LAK with a full core hole on r²SCAN geometries predicts that the O atom (of those within 4 Å) whose 1s level changes most at an O vacancy (charge +2) in amorphous InGaZnO4 of low density (5.53 g/cm³) (remark: such values missed their lab check; a learned potential made the glass; some sites include a lasting rearrangement of the glass) has a centroid energy Ec of the O K-edge X-ray absorption spectrum (integration window 528–548 eV, 1 eV broadening, measured ZnO peak as energy calibrant, largest value for 16 sites) of 539.09 eV, a 1σ of the O K-edge XANES centroid (N = 16 sites) of 0.32 eV, an average defect-induced shift in the oxygen K-edge absorption onset over 16 sites, each referenced to the same atom without the defect of -0.10 eV, a shift in the O K-edge onset energy relative to the same atom in the defect-free structure, lowest value among 16 sites of -1.27 eV, a shift of the O K-edge absorption threshold with respect to the same atom in the absence of the defect, maximum across 16 sites of 0.67 eV and a standard deviation (1σ) of the O K-edge absorption onset shift over 16 sites of 0.58 eV.